DFT results

According to SOGGA11, orthorhombic Sc2AgAuSn2S8 (#44) (remark: doubtful: the gap is so narrow that the bands may be inverted) has a me* of 0.19 mₑ. At the r2SCAN level, Co2MgAl (I4/mmm) shows a mass density of 5.796 g/cc, an average nearest-neighbour interatomic distance of 2.506 Å and an average distance from Al to its 8 nearest neighbors of 2.506 Å. According to r2SCAN+rVV10, the (101) facet of tetragonal Nb2Co (#140) (3.8 Å thick film) has a density of electronic states g(E) within roughly 0.2 eV on either side of the Fermi level of 1.190 states/eV per atom. According to SCAN+rVV10, orthorhombic V2NbMoTe8 (#25) has a density of electronic states g(E) within roughly 0.4 eV on either side of the Fermi level of 0.386 states/eV per atom, a degree of spin polarisation around EF of 10.55 % and a maximum local spin moment of 1.361 μ_B. At the SG4 level, Bi substituting for Mo in Ti4MoC4N (R-3m) (1 in 4) shows a density of electronic states g(E) within roughly 0.4 eV on either side of the Fermi level of 0.344 states/eV per atom. At the PBEsol level, Gd(La) in hexagonal LaTiGe3 (#194) (on 1 of 6 sublattice sites) shows a unit cell dimension a of 6.243 Å, a lattice constant c of 5.818 Å, a ⟨d⟩ from the doped site to its 12 NNs of 3.168 Å and a volume change per atom of -0.747 %. According to HSE06, the (100) surface of Hg2Zn3Se5 (Imm2) (8.2 Å film) has an average nearest-neighbour interatomic distance of 2.458 Å, a slab thickness between the outermost nuclei of 6.823 Å and a min. internuclear distance of 2.400 Å. At the r2SCAN+rVV10 level, monoclinic CaPb2Br6 (#12) shows a me* of 0.55 mₑ.